ferroelectric Pca2_1 Hf0.5Zr0.5O2(001) film sandwiched between Mo(110) electrodes under short-circuit conditions, N = 8 cation planes, ordered alloy, bcc Mo strained to the film, abrupt monodomain model, polarization counted from cubic fluorite, pointing away from the bottom interface, one added O between cation planes 4 and 5 counted up from the bottom, one per 79 Å², neutral supercell
functional: r2SCAN+rVV10
remark: not checked against measurements
added-O to nearest-Zr distance (relaxed): 2.66 Å
distance from the added O to the nearest O (after relaxation): 1.46 Å
added-O to nearest-Hf distance (relaxed): 2.10 Å